Computed values

Cu5RuSc6 in Cmmm by r²SCAN -> electrons per atom (filled shells, Sc 3d) 1.9, band centre from the Fermi level (filled shells, Sc 3d) -1.96 eV, electrons per atom (filled shells, Ru 4d) 7.6, band centre from the Fermi level (filled shells, Ru 4d) -2.13 eV, electrons per atom (filled shells, Cu 3d) 9.7, band centre from the Fermi level (filled shells, Cu 3d) -3.36 eV
Ga2Pd3Mn in P2/m by r²SCAN -> states at the Fermi level per eV per atom of its element (Mn 3d) 0.20, states at the Fermi level per eV per atom of its element (Pd 4d) 0.21, states at the Fermi level per eV per atom of its element (Ga 4s) 0.070, states at the Fermi level per eV per atom of its element (Ga 4p) 0.30
Rh2ScY in Fm-3m by r²SCAN -> colour CIELAB (L*) 73, colour CIELAB (a*) 2, colour CIELAB (b*) 20, colour CIELAB (C*) 20
La4GeCBi in Cmcm by r²SCAN -> resistivity times mean free path along worst axis 79.9 ×10⁻¹⁶ Ω m², spin polarisation of current 9 %
Ca2Pt2In3 in C2/m by r²SCAN -> shear modulus 34.4 GPa, Young's modulus 89.9 GPa, Poisson ratio 0.31, density 8.50 g/cm³, hydrostatic bulk modulus 74.1 GPa, universal anisotropy index 0.74
Sb16Te3 in R-3m by r²SCAN+rVV10 (remark: metallic, and in good metals electrons carry most of the heat) -> bulk over shear modulus 1.54, longitudinal sound speed 3.35 km/s, transverse sound speed 1.97 km/s, mean sound speed 2.19 km/s, Debye temperature 207 K, minimum lattice thermal conductivity 0.41 W/(m K)
Zn3AuLa2 in Fmmm by r²SCAN -> density 8.08 g/cm³
Tl2GeIBrCl2 in I4mm by r²SCAN+rVV10 -> electrons per atom (filled shells, Tl 6s) 2.0, band centre from the valence band top (filled shells, Tl 6s) -5.05 eV, electrons per atom (filled shells, Tl 6p) 0.8, electrons per atom (filled shells, Ge 4s) 1.9, band centre from the valence band top (filled shells, Ge 4s) -6.92 eV, electrons per atom (filled shells, Ge 4p) 1.7
UGaTlCl6 in P-31c by r²SCAN+U -> electron mass (along c) 30 m_e
maleevite (BaSi2B2O8) by r²SCAN -> mean Bader charge (Ba) 1.69 e, mean Bader charge (Si) 3.34 e, mean Bader charge (B) 2.46 e, mean Bader charge (O) -1.66 e
ScRbGeSe3 in P21/m by r²SCAN+rVV10 -> elastic constant (C11) 45.1 GPa, elastic constant (C12) 13.8 GPa, elastic constant (C13) 18.7 GPa, elastic constant (C22) 84.1 GPa, elastic constant (C23) 15.4 GPa, elastic constant (C33) 51.3 GPa
Rb3BiPa2O9 in P-3m1 by r²SCAN -> electrons per atom (filled shells, Rb 4p) 5.9, band centre from the valence band top (filled shells, Rb 4p) -8.63 eV, electrons per atom (filled shells, Bi 6s) 1.1, band centre from the valence band top (filled shells, Bi 6s) -8.45 eV, electrons per atom (filled shells, Bi 6p) 1.1, band centre from the valence band top (filled shells, Bi 6p) -3.74 eV
NpCuO4 in P21/c by r²SCAN -> net magnetic moment 0.00 μB per atom
SnZrHf2 in Cmcm by r²SCAN -> states at Fermi level with spin-orbit coupling 0.50 per eV per atom
La6Ge2SbSe3 in C2/m by r²SCAN+rVV10 -> states at the Fermi level per eV per atom of its element (La 5d) 0.32, states at the Fermi level per eV per atom of its element (La 4f) 0.043, states at the Fermi level per eV per atom of its element (Ge 4s) 0.001, states at the Fermi level per eV per atom of its element (Ge 4p) 0.11, states at the Fermi level per eV per atom of its element (Sb 5s) 0.001, states at the Fermi level per eV per atom of its element (Sb 5p) 0.064
Ti5Si4 in Pnma by r²SCAN -> nearest neighbours (Si–Si) 2.36 Å, nearest neighbours (Ti–Si) 2.48 Å
CuPt3Ni12 in P4/mmm by r²SCAN -> states at the Fermi level 1.10 per eV per atom
LiSnCO7P in P21/m by r²SCAN+SOC -> valence spin splitting 0.00 meV, valence spin splitting coefficient α 0.00 eV Å, conduction spin splitting 0.00 meV, conduction spin splitting coefficient α 0.00 eV Å
SrCaTi2Ge2O10 in P21 by r²SCAN -> mean Bader charge (Sr) 1.65 e, mean Bader charge (Ca) 1.65 e, mean Bader charge (Ti) 2.38 e, mean Bader charge (Ge) 2.45 e, mean Bader charge (O) -1.30 e
Gd10C4Cl17 in P-1 by r²SCAN+rVV10 -> mean electron effective mass 3.60 electron masses
Ba3P2 (tribarium diphosphide) in P-3m1 by r²SCAN+rVV10 -> mean electron effective mass 0.41 electron masses
C10H16BrN2O2S4Sb in P-1 by r²SCAN+rVV10 -> calculated least direct gap with spin-orbit coupling 3.06 eV
AlTi8Ge2 in C2/m by r²SCAN -> states at the Fermi level per eV per atom of its element (Ti 3d) 0.71, states at the Fermi level per eV per atom of its element (Al 3p) 0.13, states at the Fermi level per eV per atom of its element (Ge 4s) 0.010, states at the Fermi level per eV per atom of its element (Ge 4p) 0.10
RePaMnO6 in P-31c by r²SCAN+U -> electron density of states mass 5.5 m_e, effective density of conduction states at 300 K 3.2e+20 per cm³, distance to the next conduction band of its spin 0.01 eV, distance to the conduction bottom of the other spin 0.29 eV, hole mass 7.8 m_e, hole density of states mass 5.8 m_e
Sn9Al4Ba7 in Fmm2 by r²SCAN -> states at the Fermi level per eV per atom of its element (Ba 5d) 0.53, states at the Fermi level per eV per atom of its element (Al 3p) 0.23, states at the Fermi level per eV per atom of its element (Sn 5s) 0.043, states at the Fermi level per eV per atom of its element (Sn 5p) 0.26
Sn2Pd4Mg in R-3m by r²SCAN -> resistivity times mean free path along worst axis 11.5 ×10⁻¹⁶ Ω m²
SnCo in Pnma by r²SCAN -> formation energy 0.15 eV per atom [observed: SnCo (P6/mmm): formation enthalpy = -30.1 kJ/mol (298 K)]
C8H4O4Zn in P21/c by r²SCAN+rVV10 -> electrons per atom (filled shells, Zn 3d) 9.9, band centre from the valence band top (filled shells, Zn 3d) -4.10 eV, electrons per atom (filled shells, H 1s) 0.7, band centre from the valence band top (filled shells, H 1s) -5.10 eV, electrons per atom (filled shells, C 2p) 2.6, band centre from the valence band top (filled shells, C 2p) -4.42 eV
HfVIrAl in F-43m by r²SCAN -> cohesive energy with spin-orbit coupling 6.00 eV/atom
Ga5IrSc2 in I4/mmm by r²SCAN -> mean Bader basin volume (Sc) 10.5 Å³, mean Bader basin volume (Ir) 23.4 Å³, mean Bader basin volume (Ga) 17.1 Å³
RbK3In2Cl6 in C2/m by r²SCAN+rVV10 -> nearest neighbours (K–Cl) 3.08 Å, nearest neighbours (In–Cl) 3.17 Å, nearest neighbours (Rb–Cl) 3.23 Å
Sc2RhCu in Pmma by r²SCAN -> field gradient Vzz (Rh) -0.49 ×10²¹ V/m², field gradient's asymmetry (Rh) 0.05, field gradient Vzz (Cu) 0.44 ×10²¹ V/m², field gradient's asymmetry (Cu) 0.32, quadrupole coupling size (Cu) 2.32 MHz, highest NQR line (Cu) 1.18 MHz